Simulation summary

We ran HSE06 on r²SCAN geometries on an In atom (bonded to 6 O; 3.34 Å from the defect) at an O vacancy (charge +2; the missing O was bonded to 3 In and 1 Ga; nearest metals Ga at 1.6 Å, In at 2.1 Å, In at 2.5 Å, In at 2.8 Å and In at 3.3 Å) in amorphous In-Ga-Zn oxide (In:Ga:Zn = 4:1:1) (remark: such values missed their lab check, which had only other elements; a learned potential made the glass) and found that its ¹¹⁵In NMR quadrupolar coupling parameter C_Q is -84 MHz.

We ran HSE on an O atom (bonded to 1 Zn at 2.01 Å, 1 In at 2.06 Å and 2 Hf at 2.23 to 2.58 Å; 0.5 Å into the amorphous InGaZnO4 from the interface) in a stack of HfO2 on InGaZnO4 (both amorphous) (remark: one small model of the interface) and found that its IAO-derived net atomic charge q(O) in the ground state is -1.01 e.

When the reaction AlH2(Me-amd)* → AlH(Me-amd)* + H* on Al/Rh-terminated RhAl(110) (Me-amd: N,N'-dimethylacetamidinate) is calculated with harmonic transition-state theory on RPBE//rev-vdW-DF2, the log₁₀(k_−1/s⁻¹), reverse step, per site with θ = 1 for each reacting adsorbate, T = 300 °C is 12.6 and the common logarithm of the reaction probability per molecule striking the surface from the gas at 300 °C is 0.0.

We ran ωB97M-V//r²SCAN+rVV10 on the reaction GaCH3(g) → GaCH3* (adsorption of a growth species) on GaN (000-1) face covered with adsorbed hydrogen (H on three top atoms in four, 1.05 nm² cell) (remark: not checked against measurements) and found that its adsorption energy E_ads (negative if bound) is -1.24 eV.

When the gas-phase reaction TaEt2 → TaEt + Et is calculated with a collision-limit estimate on ωB97M-V//PBE0-D3(BJ) (remark: not checked against measurements), the log10 k∞ (s⁻¹), upper bound, 200 °C is -13.2, the log10 k∞ (s⁻¹), upper bound, 300 °C is -7.4 and the log10 k∞ (s⁻¹), upper bound, 400 °C is -3.4.

We ran transition-state theory on optB88-vdW//r²SCAN+rVV10 on (cyclopentadienyl)tris(dimethylamido)hafnium adsorbed on a full inhibitor layer of 1-octanethiol (bound by OctSH → C8H17S* + ½ H2; 6.1 per nm²) on clean (111) facet of Cu (1.48 nm² cell) (remark: not checked against measurements; with estimated vibrations) and found that its base-10 logarithm of the rate constant for desorption of the intact molecule in s⁻¹ at 150 °C is 11.9.

We ran RPBE//rev-vdW-DF2 on the dissociation of adsorbed Zn(C2H5)2Cl into adsorbed Zn(C2H5)2 and Cl on Ru(0001) (remark: a reactant or product has no intact minimum; further bonds break past the saddle) and found that its intrinsic activation energy of the surface step, from the adsorbed reactant is 0.10 eV.

When the gas-phase dissociative ionization e⁻ + SnH2(OMe2) → SnH2⁺ (as loosely held pieces) + Me2O + 2 e⁻ is calculated with ωB97M-V//ωB97X-D3(BJ) (remark: not checked against measurements), the thermochemical reaction threshold ΔE(0 K) is 8.36 eV.

We ran HSE on a Si dangling bond (backed by three Si) near the interface of HfO2 on Si(001) (0.6 Å into the Si from interface 1, the upper (001) face of Si against HfO2, total charge 0, reaction: among the atoms of Si• + HF, a step that breaks Si-Si, Hf-F and O-H and forms Si-F, Si-H and O-Hf) (remark: one path at one site in one model; an end point may not be fully relaxed; the path dips below its end; not checked against measurements) and found that its energy of the final state relative to the initial state is -0.04 eV.

We ran rev-vdW-DF2 on the reaction CH3CCHC* → CH2CCHC* + H* on Co/Si-terminated CoSi2(110) and found that its C–H distance in the transition state, breaking bond is 1.65 Å, its rigid-slab imaginary frequency at the first-order saddle point, given as a positive number is 823 1/cm, its net QTAIM charge on the adsorbate in the transition state is -1.82 e and its ZPE difference between transition state and initial state is -0.13 eV.

When SrIrIn4 (Pmma) (r2SCAN structure, axes b < c < a) is calculated with GGA-PBEsol, the Sharvin conductance per unit area through the (111) plane is 0.289 ×10¹⁵ S/m².

When Gd-doped tetragonal (P42/nmc) HfO2 with Gd on 6.25% of cation sites and compensating vacancies on 1.56% of O sites (stress-free, one quasi-random Hf30Gd2O63 cell) is calculated with HSE (remark: not checked against measurements; the tetragonal cell is distorted, and is tetragonal only on average), the smallest of the three pseudocubic lattice parameters is 5.112 Å, the intermediate pseudo-cubic cell parameter is 5.113 Å and the longest edge of the pseudocubic cell is 5.172 Å.

We ran r²SCAN on a Zn atom (bonded to 4 O; 2.39 Å from the defect) at interstitial H (charge +1; as a hydroxyl; nearest metals Zn at 2.4 Å, Ga at 2.5 Å, Zn at 2.6 Å, Zn at 2.8 Å and Zn at 2.9 Å) in amorphous indium gallium zinc oxide with an atomic ratio of In:Ga:Zn = 1:3:6 (remark: such values missed their lab check; a learned potential made the glass) and found that its QCC C_Q for Zn-67 is 30.1 MHz and its EFG asymmetry parameter η is 0.32.

When boron carbide (B13C2) (r2SCAN structure) is calculated with LAK, the Sharvin conductance per unit area through the (0001) plane is 0.508 ×10¹⁵ S/m², the Sharvin conductance per unit area through the (10-10) plane is 0.357 ×10¹⁵ S/m², the Sharvin conductance per unit area through the (11-20) plane is 0.353 ×10¹⁵ S/m² and the Sharvin conductance per unit area through the (10-11) plane is 0.373 ×10¹⁵ S/m².

We ran transition-state theory on optB88-vdW//r²SCAN+rVV10 (no better than guessing on published processes) on the initial uptake of MoCl5 after the inhibitor butylphosphonic acid (100 Pa; a layer with a one-molecule gap in each cell wherever it stays) on bare C54-TiSi2(001) versus amorphous SiO2 with 4.1 OH per nm² (precursor at 10 Pa) (remark: r2SCAN+rVV10 missed its lab check on sticking probabilities; first steps on ideal surfaces, not a film's selectivity; one patch of a glass that a learned potential made; the slab has a lower form; this approach missed its lab check on selectivity) and found that its log₁₀ of the uptake selectivity ratio, TiSi2(001) over SiO2, at 250 °C is 0.0.

We ran r²SCAN on interstitial H in a non-crystalline In-Ga-Zn mixed oxide (In:Ga:Zn = 5:1:6 by moles of metal) (charge +1, as a hydroxyl whose O is bonded to Zn at 1.98 Å, In at 2.11 Å, In at 2.54 Å, with the next O 1.54 Å from H) (remark: a learned potential made the glass; this method's wavenumbers just missed their lab check) and found that its harmonic ν(O-H) is 2562 1/cm, its R_O-H is 1.025 Å and its net Bader charge of H is 0.63 e.

When interstitial H in the Si4O5N2/Si(001) interface region (0.4 Å into the Si from interface 2, bonded to 1 Si at charge +1, bonded to 1 Si at charge -1) is calculated with TASK (remark: one site in one model; the same calculation in HSE06 missed its lab check), the effective U for charge state 0 is 0.63 eV.

We ran r²SCAN+rVV10 on an m-ZrO2 (010) slab in vacuum (P21/c, 2 cation layers) (bare) (remark: not checked against measurements; it may have no barrier to the lower form; only metastable) and found that its average cation Bader charge in cation layer 1 (counted from the surface with the higher vacuum level) is 2.59 e and its average cation Bader charge in cation layer 2 (counted from the surface with the higher vacuum level) is 2.56 e.

When a gain peak (mostly the symmetric C-H stretch of CH3 bonded to N) in the infrared difference spectrum (after less before, reacting groups only, field normal to the surface, 20 cm-1 line width) of the step SiMe3(NMe2) → SiMe3* + NMe2* on bare monoclinic HfO2 (-111) slab (1.3 nm² cell) is calculated with r²SCAN+rVV10 (remark: such values missed their lab check in r2SCAN+rVV10; the product may have lower forms), the ω_harm is 2942 1/cm.

We ran ωB97M-V/C-PCM//B3LYP-D4 on Si–Si bond breaking by F⁻ attack on Si(SiH3)(OH)2-SiH3 in water (cluster model for Si) (3 further explicit waters, etchant at 1 mol/L, associative path) (remark: this method missed its lab check; the change with temperature is unreliable) and found that its log10 k (Eyring, per bond, k in s⁻¹, 80 °C, 1 M etchant) is 5.8.

When Ge (Fd-3m) substitutionally doped with 1.4×10²¹ cm⁻³ Tl (3.12 at.%) (periodic array of neutral dopants, at the undoped r2SCAN lattice, no spin-orbit coupling, conduction band edge taken at L) is calculated with HSE06 on r²SCAN geometries (remark: not checked against measurements), the impurity potential seen by holes 0.40 eV from EV at a crystal momentum transfer of 0.78 Å⁻¹ (rms matrix element × V_cell) is 150 eV Å³.

When an O atom (bonded to 4 Zn at 1.92 to 2.03 Å) in indium zinc oxide (amorphous, 1 In per 5 Zn) (defect-free, quenched sample 2) is calculated with r²SCAN (remark: such values missed their lab check; a learned potential made the glass), the ¹⁷O C_Q is -2.27 MHz and the EFG asymmetry parameter η is 0.57.

When perovskite-phase SrTiO3 with Ba occupying 4 of the Sr sites in 8 formula units (one quasi-random cell, stress-free, space group Cc, pseudocubic axes a ≤ b ≤ c, single domain at 0 K and fixed strain) is calculated with GGA-PBEsol (remark: the same calculation in r2SCAN+rVV10 missed its lab check; functionals disagree over twofold along one direction; the cell is polar, so this may be a frozen ferroelectric's response; omits the quantum motion that keeps real SrTiO3 non-polar), the mean zero-frequency dielectric permittivity ε(0) is 116, the static k-value in the a direction is 127, the static εr along b is 127 and the static dielectric constant along c is 93.7.

We ran r²SCAN on an O vacancy (charge +1; the missing O was bonded to 1 In and 3 Zn; nearest metals Zn at 1.6 Å, Zn at 1.9 Å, In at 2.5 Å, Zn at 3.2 Å and Zn at 3.5 Å) in amorphous indium gallium zinc oxide with an atomic ratio of In:Ga:Zn = 2:1:2 (remark: not checked against measurements; a learned potential made the glass; this form is never the stable one in HSE06) and found that its standard deviation of the complete electron paramagnetic resonance line shape from hyperfine coupling to indium, gallium and hydrogen nuclei is 25.3 mT, its rms width of the whole ESR spectrum from In, Ga and H hyperfine coupling with the dominant nucleus omitted is 17.2 mT and its fractional spin participation ratio in a supercell of approximately 160 atoms is 0.066.